DFT results

With r²SCAN with semicore states, we obtain for an O atom (bonded to 2 Ga and 2 Zn at 1.91 to 2.14 Å) in amorphous InGaZnO4 generated with a cooling rate of 3 K/ps (undefected host, quenched structure no. 7) (remark: such values missed their lab check; a learned potential made the glass) a quadrupole coupling C_Q of ¹⁷O of 3.31 MHz.
With rev-vdW-DF2, we obtain for an ordered monolayer of the aminosilane C14H16F17NSi (O-H* + R-SiMe2(NMe2) → O-SiMe2R* + HNMe2, R = 1H,1H,2H,2H-perfluorodecyl) on hydroxylated (0001) surface of α-quartz SiO2 (geminal silanols, 9.7 OH/nm²) (packing density 3.25 molecules/nm², 2 per supercell) (remark: this kind of calculation missed its lab check; such changes were mostly too negative) a change in work function on coating (the step in the vacuum level, with no band bending) of 0.46 eV.
Calculations on the SiH2N(CH3)2 + CH4 abstraction channel of the gas-phase SiH3N(CH3)2 + CH3 reaction with transition-state theory with Eckart tunneling on ωB97M-V//ωB97X-D3(BJ) yield a log10 of the rate constant in cm³ molecule⁻¹ s⁻¹ (100 °C, high-pressure limit) of -16.8, a log10 of the rate constant in cm³ molecule⁻¹ s⁻¹ (200 °C, high-pressure limit) of -15.9, a log10 of the rate constant in cm³ molecule⁻¹ s⁻¹ (300 °C, high-pressure limit) of -15.3 and a log10 of the rate constant in cm³ molecule⁻¹ s⁻¹ (400 °C, high-pressure limit) of -14.8.
Calculations on a single gas-phase pair of neutral Ru and In atoms (Φ = V/V_C, with V_C the bare-nucleus Coulomb repulsion, lowest electronic state found) with scalar-relativistic r²SCAN (remark: not checked against measurements) yield a screening function (1.4 Å apart) of 0.00192, a screening function (1.5 Å apart) of 0.00133, a screening function (1.6 Å apart) of 0.000906, a screening function (1.8 Å apart) of 0.000346, a screening function (2 Å apart) of 5.57e-05 and a screening function (2.2 Å apart) of -8.21e-05.
With r²SCAN+rVV10//rev-vdW-DF2, we obtain for the reaction Mo(N(CH3)2)4* → Mo(N(CH3)2)3* + N(CH3)2* on Si-terminated hexagonal MoSi2(10-11) (remark: the same calculation in rev-vdW-DF2 missed its lab check; the saddle has no imaginary mode on a rigid slab; further bonds break past the saddle) an activation barrier from the adsorbed reactant of 0.10 eV and an energy of the transition state relative to the gas-phase reactant of -2.79 eV.
Calculations on the gas-phase dissociative electron attachment e⁻ + Zr(OtBu)3 → Zr(OtBu)2⁻ + OtBu with PBE0-D3(BJ)//ωB97X-D3(BJ) (remark: not checked against measurements) yield a thermochemical threshold energy at 0 K of 4.59 eV.
With LAK on r²SCAN geometries, we obtain for a Zn atom (neighbours O at 1.92, 1.96 and 2.06 Å; H at 1.63 Å; nearest metal Zn at 2.91 Å; 1.63 Å from the defect) at interstitial H (charge -1; as H on metal; nearest metals Zn at 1.6 Å, Zn at 1.8 Å, Zn at 2.3 Å, Zn at 3.1 Å and In at 3.3 Å) in amorphous In-Zn oxide (In:Zn = 1:2) (remark: such values missed their lab check; a learned potential made the glass; usually not the lowest form at this charge; includes a lasting rearrangement of the glass) a quadrupole coupling C_Q of ⁶⁷Zn of 24.5 MHz and a field-gradient asymmetry η of 0.20.
Calculations on tetragonal Hf0.5Zr0.5O2 in P42/nmc with Al at 12.5% and Si at 6.25% of the cation sites and O vacancies at 3.12% of the O sites for charge neutrality (0 GPa, Hf13Zr13Al4Si2O62 quasirandom supercell, single configuration) with r²SCAN+rVV10 (remark: the tetragonal cell is distorted, and is tetragonal only on average) yield an effective coordination number of Si of 4.0, a mean bond length of Si of 1.656 Å, an effective coordination number of O of 2.8 and a mean bond length of O of 2.018 Å.
Calculations on magnesium- and tantalum-codoped wurtzite GaN, with 16.7% and 8.33% of cation sites occupied, respectively (0 GPa, Ga36Mg8Ta4N48 quasirandom supercell, single configuration) with r²SCAN+rVV10 yield a mean Born effective charge of N (perpendicular to c) of -2.63 e and a mean Born effective charge of N (along c) of -2.78 e.
With r²SCAN+rVV10, we obtain for a freestanding (110)-oriented monoclinic HfO2 (P21/c) thin film with a thickness of 5 cation layers (clean slab) (remark: not checked against measurements) an effective coordination number in cation layer 1 (counted from the face with the higher vacuum level) of 4.5, an effective coordination number in cation layer 2 (counted from the face with the higher vacuum level) of 6.7, an effective coordination number in cation layer 3 (counted from the face with the higher vacuum level) of 6.7, an effective coordination number in cation layer 4 (counted from the face with the higher vacuum level) of 6.5 and an effective coordination number in cation layer 5 (counted from the face with the higher vacuum level) of 5.3.
Calculations on CsCl-type CuBe (cell and coordinates from the r²SCAN meta-GGA) with HSE06 + Boltzmann transport with a constant relaxation time (remark: the same calculation in r2SCAN missed its lab check on Hall coefficients for a constant mean free path) yield an ordinary weak-field Hall coefficient at 295 K (negative if electron-like) of 0.295 ×10⁻¹⁰ m³/C.
Calculations on lithium impurity atoms dissolved in Ti2N (P42/mnm) (element-rich limits at μ_i = μ_i(pure element) or where a vacancy formation energy reaches zero, other compounds neglected) with RPBE on r²SCAN geometries (remark: not checked against measurements; this route is in doubt) yield an equilibrium activation energy of diffusion as an interstitial, from its most stable site (Ti-rich) of 1.68 eV and an equilibrium activation energy of diffusion as an interstitial, from its most stable site (N-rich) of 3.46 eV.
Calculations on the gas-phase reaction Ru(cyclo[CHCHCHCHN])(EtCp) + Si(OH)4 → Ru(cyclo[CHCHCHCHN])(OSi(OH)3) + EtCpH (second reactant: a molecular model of a silanol, in a model with no Si-H; surface modeled: silica; EtCpH: 1-ethylcyclopentadiene) with transition-state theory with Eckart tunneling on PW6B95-D3(BJ)//ωB97X-D3(BJ) (remark: not checked against measurements) yield a log10 of the rate constant in cm³ molecule⁻¹ s⁻¹ (100 °C, high-pressure limit) of -41.6, a log10 of the rate constant in cm³ molecule⁻¹ s⁻¹ (200 °C, high-pressure limit) of -35.9, a log10 of the rate constant in cm³ molecule⁻¹ s⁻¹ (300 °C, high-pressure limit) of -32.4 and a log10 of the rate constant in cm³ molecule⁻¹ s⁻¹ (400 °C, high-pressure limit) of -29.9.
With PBEsol on HSE06 geometries, we obtain for chlorine incorporated on the nitrogen sublattice (ClN) in wurtzite AlN (charge -1, spin 1/2, about Cs symmetry, nucleus: Cl with 4 Al at 2.10 to 2.36 Å, part of the defect, 2.31 Å from the atom with the most spin) (remark: the isotropic part lacks core polarization; in a test radical the isotropic part was over 25% off the all-electron value) an isotropic ³⁵Cl hyperfine coupling a of -2.14 MHz and an axial ³⁵Cl hyperfine coupling b (A∥ = a + 2b) of 6.07 MHz.
Calculations on nickel incorporated on the silicon sublattice (NiSi) in zinc-blende GeSi with r2SCAN (remark: this charge state isn't settled) yield a distance from the Ni atom to its nearest neighbour, Ge (charge 0) of 2.26 Å, a displacement of the Ni atom from the lattice site (charge 0) of 0.18 Å, a distance from the Ni atom to its nearest neighbour, Ge (charge -2) of 2.23 Å and a displacement of the Ni atom from the lattice site (charge -2) of 0.05 Å.
Calculations on a Zn atom (bonded to 4 O; 3.87 Å from the defect) at interstitial H (charge -1; as a hydroxyl; nearest metals Zn at 2.2 Å, Zn at 2.7 Å, In at 2.7 Å, Zn at 2.7 Å and Zn at 2.8 Å) in non-crystalline In–Ga–Zn oxide with [In]:[Ga]:[Zn] = 1:1:4 with HSE06 on r²SCAN geometries (remark: such values missed their lab check; a learned potential made the glass; it may ionize in a larger cell; metals trap two of the electrons, and in HSE06 such forms are almost never as stable as charge +1) yield a quadrupole coupling C_Q of ⁶⁷Zn of 22.1 MHz.
With rev-vdW-DF2, we obtain for the reaction cyclo[C(C(C)(CH3))CHCC(C)CHCH]* + O* → cyclo[C(C(C)(CH2))CHCC(C)CHCH]* + OH* on Ru(10-11) a C-H distance in the transition state (breaking bond) of 1.53 Å, a H-O distance in the transition state (forming bond) of 1.12 Å, a magnitude of the transition state's imaginary frequency (rigid slab) of 922 cm-1, a net Bader charge on the adsorbate in the transition state of -2.16 e and a zero-point correction to the forward barrier of -0.15 eV.
With a collision-limit estimate on ωB97M(2)//PBE0-D3(BJ), we obtain for the gas-phase reaction SnMe3(OH) → SnMe2(OH) + Me (remark: not checked against measurements) a log10 of an upper bound on the high-pressure rate constant in s⁻¹ (200 °C) of -14.1, a log10 of an upper bound on the high-pressure rate constant in s⁻¹ (300 °C) of -8.4 and a log10 of an upper bound on the high-pressure rate constant in s⁻¹ (400 °C) of -4.4.
With PBEsol ΔSCF on r²SCAN+rVV10 geometries, we obtain for an I atom (bonded to H, and to Ir of the surface; donating an H bond to O) of intact adsorbed HI on p(2×2)-O/Ir(111) (0.25 ML, fcc hollow) (adsorbed at a surface density of 0.98 × 10¹⁴ per cm²) (remark: its lab check passed, but had no case like this; at best metastable, as a reacted form is lower) a core-level I 3d5/2 binding energy (from the Fermi level, calibrated to one measured line) of 620.59 eV.
With RPBE//r²SCAN+rVV10, we obtain for the reaction Ga(OH)* + 2 F* → Ga vacancy + GaF2(OH)(g) at a top Ga atom (originally bonded to 3 F and 2 O) on fluorinated β-Ga2O3 (010) surface with an F coverage of 11.6 nm⁻² (surface unit cell of 1.37 nm²) (remark: not checked against measurements; the surface is metastable, as it has a lower form) a desorption energy of the etch product of 2.42 eV.
Calculations on the gas-phase dissociative ionization e⁻ + Sn(iPr) → Sn + iPr⁺ + 2 e⁻ with ωB97M-V//ωB97X-D3(BJ) (remark: not checked against measurements; an atom's spin-orbit lowering may be too small) yield a thermochemical threshold energy at 0 K of 9.08 eV.
With scalar-relativistic ωB97M-V, we obtain for a single gas-phase pair of neutral K and Ta atoms (lowest electronic state found, relative to the separated-atom limit) (remark: not checked against measurements) an interaction energy (0.3 Å apart) of 7988.0 eV, an interaction energy (0.35 Å apart) of 5330.8 eV, an interaction energy (0.4 Å apart) of 3670.4 eV, an interaction energy (0.45 Å apart) of 2570.6 eV, an interaction energy (0.5 Å apart) of 1839.3 eV and an interaction energy (0.6 Å apart) of 1012.4 eV.
Calculations on NaCl-type AlN with Sc substituting 41.7% of the cations (0 GPa, Al28Sc20N48 quasirandom supercell, single configuration) with PBEsol yield a lattice constant a of 4.249 Å.
With r2SCAN, we obtain for phosphorus incorporated on the nitrogen sublattice (PN) in beta-Si3N4 (N site surrounded by 3 Si atoms averaging 1.74 Å away, m_tot(q = -1) = 1 μB, m_tot(q = -2) = 0 μB, q = -2 not in its ground-state configuration) (remark: one charge is never the lowest (negative U); such values missed their lab check) an emission width at 0 K (hole capture at charge -2) of 0.75 eV.
Calculations on the exchange reaction RuCl2(CO)3(g) + AlH3(g) → RuHCl(CO)3(g) + AlH2Cl(g) with PBE0-D3(BJ)//ωB97X-D3(BJ) (remark: not checked against measurements) yield a reaction enthalpy at 298 K of -145.9 kJ/mol.
Calculations on the reaction O-[C3H9Si]* + MoCl5 → O-MoCl4* + [C3H9Si]Cl at a full inhibitor layer of (dimethylamino)trimethylsilane (bound by SiMe3(NMe2) + H* → SiC3H9* + C2H7N; 3.0 per nm²), less one molecule per cell, on hydroxylated ZrO2(-111) in the monoclinic phase, with 4.5 bridging OH/nm² (at a gas pressure of 10 Pa, in a 1.33 nm² simulation cell) with transition-state theory on optB88-vdW//r²SCAN+rVV10 (remark: not checked against measurements; an unconfirmed saddle; other bonds change too; with estimated vibrations) yield a log10 of the net rate per site in s⁻¹, ignoring competing reactions (250 °C) of 1.0, a log10 of the net rate per site in s⁻¹, ignoring competing reactions (400 °C) of 3.4 and a log10 of the net rate per site in s⁻¹, ignoring competing reactions (550 °C) of 3.0.
With PBEsol ΔSCF on r²SCAN+rVV10 geometries, we obtain for a Hf atom (bonded to 3 N and 5 C) of intact adsorbed HfCp(NMe2)3 on adsorbate-free Mo (110) facet (adsorbed at a surface density of 0.89 × 10¹⁴ per cm²) (remark: its lab check passed, but had no case like this; its calibration, in a metal, may not carry over; less sure for a transition metal in a compound) a core-level Hf 4f7/2 binding energy (from the Fermi level, calibrated to one measured line) of 15.54 eV.
With HSE06 ΔSCF on r²SCAN+rVV10 geometries, we obtain for a C atom (bonded to 3 H and C; C-C 1.53 Å) of intact adsorbed AlEt3 on a-Al2O3 (7.2 F/nm²) (adsorbed at a surface density of 0.90 × 10¹⁴ per cm²) (remark: its lab check passed, but had no case like this; one small patch, and a learned potential made the glass; the surface is metastable, as it has a lower form; partly dissociated, with a bond stretched by over 18%; a bond of the surface opens) a core-level C 1s binding energy (from the vacuum level of the adsorbate-free surface, calibrated to one measured line) of 291.01 eV.
With r²SCAN+rVV10//rev-vdW-DF2, we obtain for the solid phase of Mn(CO)5I (molecular crystal, space group Cmcm, 2 formula units per primitive cell) (remark: the same calculation in rev-vdW-DF2 missed its lab check on differences between like compounds) a static sublimation energy (no vibrations) of 81.6 kJ/mol and a sublimation enthalpy at 298 K of 76.8 kJ/mol.
Calculations on a Ta atom (bonded to 5 Cl, and to O of the surface) of intact adsorbed TaCl5 on Si(100)-(2×1) with one OH and one H coadsorbed on each dimer in a non-alternating arrangement along the row (adsorbed at a surface density of 0.85 × 10¹⁴ per cm²) with r²SCAN on r²SCAN+rVV10 geometries yield a Bader charge of Ta (ground state) of 2.58 e.
With RPBE//rev-vdW-DF2, we obtain for NO adsorbed on Al-terminated θ-CuAl2(001) (1.46 nm² surface supercell) (remark: not checked against measurements; at best metastable in rev-vdW-DF2) a mean adsorption energy per adsorbate (negative if bound) (0.7 per nm²) of -2.67 eV.
With r²SCAN+rVV10, we obtain for a bilayer of WSSe (S-W-Se from the bottom) on MoSe2 in AbA AbA stacking (stacking written from the bottom layer up, anion sites capitalized, lattice mismatch fully accommodated by strain) (remark: not checked against measurements) an energy relative to AbA BcB stacking of 73.33 meV per unit cell, an interlayer spacing between the facing atomic planes of 3.800 Å and an electrostatic potential step (vacuum above minus below) of 680.1 mV.